Formula	Symmetry	Functional	Frequency of the highest optical mode at Γ with LO–TO splitting [cm⁻¹]
orthorhombic strontium bismuth niobium oxide	-	r²SCAN+rVV10	894
neodymium gallium oxide	Pnma	PBEsol, harmonic, on the crystal relaxed again in that	668
K2SO4	Pnma	DFT-PBE	1139
xenotime-type scandium(III) phosphate	-	r²SCAN0	1252